Computed values

When Pb_In in trigonal InGaPAs (#156) (1 out of 9) is calculated with PBEsol+D3(BJ) (remark: doubtful: it includes the strain energy of another functional's geometry), the substitution energy is 1.4 eV.

We ran r²SCAN on Sn substituting for As in Al2SbAs (P-4m2) (1 in 8) (remark: doubtful: it includes the strain energy of another functional's geometry) and found that its substitution energy is 2.1 eV.

We ran PET-OMat-S (machine-learned potential) on Cl_S in orthorhombic hafnium sulfide (Hf2S) (#63) (-0.75% (11-20) epitaxial strain, dopant fraction 1/8) and found that its substitution energy is 1.5 eV.

We ran TPSS on P_O (3-fold site) in monoclinic magnesium titanium oxide (MgTiO3) (#12) (1 out of 18) (remark: doubtful: it includes the strain energy of another functional's geometry) and found that its substitution energy is 6.8 eV.

We ran PBE+D3(BJ) on Cd_Ca in 6R-CaSi2 (#166) (1 out of 8) (remark: doubtful: it includes the strain energy of another functional's geometry) and found that its substitution energy is 2.2 eV.

When Ga_Si in 3C-SiC (#216) (1 out of 16) is calculated with SevenNet-l3i5 (machine-learned potential), the substitution energy is 1.5 eV.

When Ta_Sn in rhombohedral tin germanide (SnGe) (#166) (1 out of 14) is calculated with MS2 (remark: doubtful: it includes the strain energy of another functional's geometry), the substitution energy is 3.3 eV.

We ran PET-OMAD-S (machine-learned potential) on Ti_W (site 2 of 2) in trigonal tungsten molybdenum nitride (WMoN2) (#156) (1 out of 8) and found that its substitution energy is -2.9 eV.

When B substituting for C (next to 6 Ti) in TiVRuC (P-3m1) (1 in 8) is calculated with r2SCAN+SOC (remark: doubtful: it includes the strain energy of another functional's geometry), the substitution energy is 1.6 eV.

We ran rSCAN on Ni_Si in tetragonal WSi2 (#139) (1 out of 18) (remark: doubtful: it includes the strain energy of another functional's geometry) and found that its substitution energy is 1.5 eV.

When Fe_Sn in cassiterite (SnO2) (1 out of 8) is calculated with GGA-PBE (remark: doubtful), the substitution energy is 2.1 eV.

We ran GGA-PBEsol on P_As (site 2 of 2) in monoclinic Ga5As4Bi (#8) (1 out of 12) (remark: doubtful) and found that its substitution energy is -0.1 eV.